Within rev-vdW-DF2, atomic H adsorbed on Mo/N-terminated β-Mo2N(001) (remark: this method missed its lab check) is found to have an E_f [reference species: H₂(g)] of -0.47 eV.
Within HSE, an O vacancy (charge +1; the missing O was bonded to 2 In and 1 Ga; nearest metals Ga at 1.6 Å, In at 2.5 Å, In at 2.6 Å, Zn at 2.9 Å and Ga at 2.9 Å) in amorphous InGaZnO_x (In/Ga/Zn molar ratio 2/3/1) (remark: not checked against measurements; a learned potential made the glass) is found to have an energy relative to the average of the two neighboring charge states (positive if this form is never stable) of 0.71 eV.
Within r²SCAN, an O atom (bonded to 3 In and 1 Zn; 3.48 Å from the defect) at interstitial H (charge -1; as a hydroxyl; nearest metals Zn at 2.3 Å, Ga at 2.3 Å, In at 2.6 Å, Ga at 2.7 Å and Ga at 3.2 Å) in a-InGaZnO₄ (remark: not checked against measurements; a learned potential made the glass; it may ionize in a larger cell; metals trap two of the electrons, and in HSE06 such forms are almost never as stable as charge +1; includes a lasting rearrangement of the glass; without the cell's charged background, about 0.2 eV higher per unit of positive charge; with the core hole its sign may differ) is found to have an initial-state O 1s core-level binding energy shift relative to the O average in the defect-free film of 0.45 eV and an initial-state O 1s core-level shift (CLS) from the same atom's binding energy in the pristine structure of 0.18 eV.
Within RPBE//rev-vdW-DF2, the reaction Ta(NH)Cl3* → TaCl3* + NH* on N-terminated ε-TaN(10-11) (remark: the saddle has no imaginary mode on a rigid slab; the barrier may be too low, as DFT didn't follow the whole path) is found to have an activation energy from the adsorbed reactant of 0.83 eV.